Simulation summary

formula & symmetry & system & method & density of states within about 0.2 eV of the Fermi energy [states/eV per atom] \\
\hline
D0a NbNi$_{3}$ & - & - & r²SCAN+rVV10+SOC & 0.622 \\
calcium iron carbide CaFe$_{2}$C$_{2}$ & No. 139 & under an applied pressure of 6 GPa & HSE06 & 0.254 \\